{"formula": "(2×1)-reconstructed Si(001) slab with the remaining surface sites capped by Cl atoms", "case": "reaction GeH3Cl(g) → GeH3* + Cl* (dissociative adsorption) at the two atoms of one dimer (bare Si and bare Si), simulation cell of area 2.36 nm²", "xc": "HSE06-D3(BJ)//r2SCAN+rVV10", "remark": "not checked against measurements", "adsorption energy before reaction (negative if bound) [eV]": -1.03, "reaction energy (from the separated reactants to the product) [eV]": -2.94}
{"formula": "OH-terminated α-cristobalite SiO₂(101) (4.9 single silanols/nm²)", "case": "etch step (*O)2SiF2 + HCl(g) → (*O)SiClF2 + *OH (HCl breaking the Si-O back bond; once the site has reacted with 1 HF), cell area 1.63 nm²", "xc": "ωB97M-V//r2SCAN+rVV10", "remark": "not checked against measurements", "adsorption energy before reaction (negative if bound) [eV]": -0.44, "reaction energy (from the separated reactants to the product) [eV]": 0.22, "reaction energy (from the separated reactants to the product, at the best site found) [eV]": 0.08}